Calculated properties

According to MEAM (force field), VPd (Pmma) has a cell volume per atom of 14 A^3/atom.

At the PBEsol on HSE06 bands with spin–orbit coupling level, Al2NP (Pmc21) (-4.5% uniaxial strain along [010]) shows a direction-averaged μ$_e$ at 300 K of 796.5 cm² V⁻¹ s⁻¹, a μ$_n$ (∥ stress, 300 K) of 698.1 cm² V⁻¹ s⁻¹, an electron mobility μ$_e$ at 300 K averaged over directions normal to the stress axis of 845.6 cm² V⁻¹ s⁻¹, a hole mobility μ$_h$ at 300 K (averaged over directions) of 100.5 cm² V⁻¹ s⁻¹, a μ$_p$ (∥ stress, 300 K) of 10.86 cm² V⁻¹ s⁻¹ and a μ$_p$ (⊥ stress, avg., 300 K) of 145.3 cm² V⁻¹ s⁻¹.

According to PBEsol, BaMnWO$_6$ (P312) has a lowest Γ-point phonon frequency excluding acoustic modes (imaginary reported as negative) of 65.22 1/cm.

According to r2SCAN, Ga3AlN3Sb (Cm) has a lowest Γ-point phonon frequency excluding acoustic modes (imaginary reported as negative) of 115.5 1/cm.

At the PET-OMAD-S (machine-learned potential) level, CsKSb$_2$SSe$_3$ (P1) shows a B$_0$ of 12 GPa.

At the PBEsol level, antiperovskite Mn$_3$CuN (Pm-3m) (remark: not the ground state) shows a near-Fermi-level density of states (DOS, window half-width ≈ 0.2 eV) of 1.111 states/eV per atom, a spin polarisation in the vicinity of the Fermi level of -19.37 % and a largest on-site spin moment of 1.430 Bohr magnetons. When Mn3CuN (tetragonal, P4/mmm) is measured, the ordered moment is 1.12 μB (for Mn, Mn III site, approximate).

According to LDA, B5As2Sb3 (Imm2) has a direction-averaged hole mass m$_h$ (harmonic mean) of 0.245 m0.

According to PET-OMAD-S (machine-learned potential), CsRb3I8 (Cm) (remark: without LO-TO splitting) has a highest optical phonon frequency at Γ of 156 1/cm.

According to LAK, SrCaAsI (R3m) has a cell volume per atom of 34 A^3/atom.

At the DD-PBE0 level, Li$_2$SrSe$_2$ (P-3m1) shows a computed lowest direct bandgap of 4.425 eV.

At the r2SCAN level, BaSrF2Br2 (P4mm) shows an a-axis lattice constant of 4.377 Å, a cell length c of 7.418 Å, a mass per unit volume of 4.940 g/cm3 and an average distance from each atom to its closest neighbor of 2.822 Å.

At the MACE-MPA-0 (machine-learned potential) level, CsC$_2$O$_2$ (C2/m) (-1.2% [010] uniaxial strain) (remark: doubtful: it relaxed to a cell whose proportions differ from the given one's by over 8%) shows a strain energy E$_s$ of 0.251 meV atom⁻¹ and an applied uniaxial stress (σ > 0 for tension) of -0.336 GPa.

At the HSE06 level, ordered In$_{0.5}$Al$_{0.5}$O (Pna2$_1$) shows a computed band gap E$_g$ of 2.1 eV.

At the rev-vdW-DF2 level, ordered Ti$_{0.5}$Zr$_{0.5}$B (Amm2) shows a computed band gap E$_g$ of 0.0 eV.

At the PET-OMAD-S (machine-learned potential) level, Ga2 S1 Se1 Te1 (No. 9) shows a B$_0$ of 23 GPa.

At the PBEsol level, LiTaNb$_2$O$_8$ (Cm) shows a computed band gap E$_g$ of 2.4 eV.